DFT results

## KLiCdO₂ (C2/m, no. 12)
SevenNet-0 (machine-learned potential) results
formation energy per atom: -1.4 eV per atom